Computed values

With DD-RSH-CAM, we obtain for Br on O's site in HfZrO4 (P-1) (an ordered alloy, on the 2i site with 1 Hf + 2 Zr + 1 O neighbours at a mean 2.20 Å) (remark: a lower state may be missing; this method missed its lab check on levels) a ZPL (h⁺ capture at q = 0) of 5.61 eV, a Franck–Condon shift for hole capture at charge 0 of 0.89 eV, an average vibrational quantum for hole capture by a center of charge 0 of 68 meV, a Huang–Rhys factor S (lower bound, hole capture, q = 0) of 13.2, a classical barrier for nonradiative hole capture in charge state 0 of 6.22 eV and an emission peak energy for radiative hole capture in charge state 0 of 4.72 eV.

With DD-RSH-CAM, we obtain for N_{O} in α-quartz silicon dioxide (remark: this method missed its lab check on levels) a ZPL (h⁺ capture at q = -1) of 6.03 eV, a Franck–Condon shift for hole capture at charge -1 of 1.39 eV, an average vibrational quantum for hole capture by a center of charge -1 of 114 meV, a Huang–Rhys factor S (lower bound, hole capture, q = -1) of 12.1, a classical barrier for nonradiative hole capture in charge state -1 of 3.89 eV and an emission peak energy for radiative hole capture in charge state -1 of 4.64 eV.

Calculations on Er_{Ga} in Al₇GaN₈ (#8) (an ordered alloy) with DD-RSH-CAM yield a ZPL energy for electron capture by the +1 charge state of 5.31 eV, a relaxation energy for electron capture in charge state +1 of 0.83 eV, an average phonon energy ⟨ħω⟩ for electron trapping at a defect of charge +1 of 71 meV, a lower bound on the Huang–Rhys factor S for electron capture in charge state +1 of 11.7, a classical NMP barrier (e⁻ capture, initial charge state +1) of 6.07 eV and a PL peak position for radiative electron capture by the +1 charge state of 4.48 eV.

With HSE06, we obtain for I_{S} in 2H-tungsten disulphide (#194) (remark: this method missed its lab check on levels) a ZPL (h⁺ capture at q = 0) of 1.16 eV, a Franck–Condon shift for hole capture at charge 0 of 0.11 eV, an average vibrational quantum for hole capture by a center of charge 0 of 24 meV, a Huang–Rhys factor S (lower bound, hole capture, q = 0) of 4.7, a classical barrier for nonradiative hole capture in charge state 0 of 2.42 eV and an emission peak energy for radiative hole capture in charge state 0 of 1.05 eV.

Calculations on B_{Mg} in magnesia (MgO) (#225) with r2SCAN with HSE06 band edges (remark: this method missed its lab check on levels) yield a ZPL (h⁺ capture at q = 0) of 5.52 eV, a Franck–Condon shift for hole capture at charge 0 of 1.94 eV, an average vibrational quantum for hole capture by a center of charge 0 of 82 meV, a Huang–Rhys factor S (lower bound, hole capture, q = 0) of 23.7, a classical barrier for nonradiative hole capture in charge state 0 of 1.65 eV and a luminescence band width at 300 K for capture of a hole by the defect with charge 0 of 0.98 eV.

Calculations on Wᵢ in zinc-blende gallium(III) arsenide (#216) with r2SCAN with HSE06 band edges (remark: a lower state may be missing) yield a ZPL (h⁺ capture at q = 0) of 0.83 eV, a Franck–Condon shift for hole capture at charge 0 of 0.19 eV, an average vibrational quantum for hole capture by a center of charge 0 of 20 meV, a Huang–Rhys factor S (lower bound, hole capture, q = 0) of 9.3, a classical barrier for nonradiative hole capture in charge state 0 of 0.56 eV and a luminescence band width at 300 K for capture of a hole by the defect with charge 0 of 0.24 eV.

With HSE06, we obtain for Agᵢ in c-indium sesquioxide (remark: a lower state may be missing; this method missed its lab check on levels) a ZPL energy for electron capture by the +2 charge state of 2.00 eV, a relaxation energy for electron capture in charge state +2 of 0.77 eV, an average phonon energy ⟨ħω⟩ for electron trapping at a defect of charge +2 of 57 meV, a lower bound on the Huang–Rhys factor S for electron capture in charge state +2 of 13.5, a classical NMP barrier (e⁻ capture, initial charge state +2) of 0.49 eV and a PL peak position for radiative electron capture by the +2 charge state of 1.23 eV.

With DD-RSH-CAM, we obtain for Mn_{Si} in β-silicon carbide (remark: this method missed its lab check on levels) a ZPL energy for electron capture by the +1 charge state of 1.41 eV, a relaxation energy for electron capture in charge state +1 of 0.26 eV, an average phonon energy ⟨ħω⟩ for electron trapping at a defect of charge +1 of 82 meV, a lower bound on the Huang–Rhys factor S for electron capture in charge state +1 of 3.1, a classical NMP barrier (e⁻ capture, initial charge state +1) of 1.30 eV and a PL peak position for radiative electron capture by the +1 charge state of 1.15 eV.

Calculations on Cr on Ge's site in zinc-blende GeSi (F-43m) with r2SCAN with HSE06 band edges (remark: this method missed its lab check on levels) yield a ZPL (h⁺ capture at q = -1) of 0.77 eV.

Calculations on Ni_{Li} in ferroelectric LN (#161) with HSE06 (remark: a charge may not be stable; this method missed its lab check on levels) yield a ZPL energy for electron capture by the +2 charge state of 3.91 eV, a relaxation energy for electron capture in charge state +2 of 1.38 eV, an average phonon energy ⟨ħω⟩ for electron trapping at a defect of charge +2 of 73 meV, a lower bound on the Huang–Rhys factor S for electron capture in charge state +2 of 18.9, a classical NMP barrier (e⁻ capture, initial charge state +2) of 1.15 eV and a PL peak position for radiative electron capture by the +2 charge state of 2.52 eV.

Calculations on Hf_{Nb} in B-niobia (#15) with DD-RSH-CAM (remark: this method missed its lab check on levels) yield a ZPL energy for electron capture by the 0 charge state of 3.23 eV, a relaxation energy for electron capture in charge state 0 of 1.68 eV, an average phonon energy ⟨ħω⟩ for electron trapping at a defect of charge 0 of 53 meV, a lower bound on the Huang–Rhys factor S for electron capture in charge state 0 of 31.5, a classical NMP barrier (e⁻ capture, initial charge state 0) of 0.36 eV and a PL peak position for radiative electron capture by the 0 charge state of 1.55 eV.

Calculations on Mo on Pb's site in Pb2ZrTiO6 (R3m) (on the 3a site with 9 O neighbours at a mean 2.77 Å) with r2SCAN with HSE06 band edges (remark: a lower state may be missing) yield a ZPL energy for electron capture by the +4 charge state of 2.03 eV, a relaxation energy for electron capture in charge state +4 of 0.91 eV, an average phonon energy ⟨ħω⟩ for electron trapping at a defect of charge +4 of 79 meV, a classical NMP barrier (e⁻ capture, initial charge state +4) of 0.35 eV and an emission linewidth at 300 K for electron capture by the +4 charge state of 0.66 eV.

With DD-RSH-CAM, we obtain for Zr_{Ta} in B-tantalum(V) oxide (remark: a charge may not be stable; this method missed its lab check on levels) a ZPL energy for electron capture by the 0 charge state of 3.96 eV, a relaxation energy for electron capture in charge state 0 of 1.79 eV, an average phonon energy ⟨ħω⟩ for electron trapping at a defect of charge 0 of 53 meV, a lower bound on the Huang–Rhys factor S for electron capture in charge state 0 of 34.0, a classical NMP barrier (e⁻ capture, initial charge state 0) of 0.66 eV and a PL peak position for radiative electron capture by the 0 charge state of 2.17 eV.

With r2SCAN with HSE06 band edges + a polaron self-interaction correction, we obtain for Be_{Y} in cubic yttrium(III) oxide (on the 8a site with 6 O neighbours at a mean 2.28 Å) (remark: this method missed its lab check on levels) a ZPL energy for electron capture by the 0 charge state of 4.12 eV, a relaxation energy for electron capture in charge state 0 of 1.09 eV, an average phonon energy ⟨ħω⟩ for electron trapping at a defect of charge 0 of 50 meV, a lower bound on the Huang–Rhys factor S for electron capture in charge state 0 of 21.9, a classical NMP barrier (e⁻ capture, initial charge state 0) of 2.11 eV and an emission linewidth at 300 K for electron capture by the 0 charge state of 0.63 eV.

With DD-RSH-CAM, we obtain for Ta_{Al} in B3 aluminum antimonide a ZPL energy for electron capture by the +1 charge state of 1.47 eV, a relaxation energy for electron capture in charge state +1 of 0.09 eV, a PL peak position for radiative electron capture by the +1 charge state of 1.38 eV and an emission linewidth at 300 K for electron capture by the +1 charge state of 0.16 eV.

With HSE06, we obtain for Crᵢ in rhombohedral barium titanium oxide (remark: a lower state may be missing; this method missed its lab check on levels) a ZPL energy for electron capture by the +3 charge state of 2.52 eV, a relaxation energy for electron capture in charge state +3 of 0.94 eV, an average phonon energy ⟨ħω⟩ for electron trapping at a defect of charge +3 of 76 meV, a lower bound on the Huang–Rhys factor S for electron capture in charge state +3 of 12.3, a classical NMP barrier (e⁻ capture, initial charge state +3) of 0.67 eV and a PL peak position for radiative electron capture by the +3 charge state of 1.58 eV.